Computed values

| formula | symmetry | functional | calculated Kane energy EP of the lowest direct interband transition [eV] |
|---|---|---|---|
| WSi2P4 | P6_3/mmc, no. 194 | r²SCAN+rVV10 | 2.56 |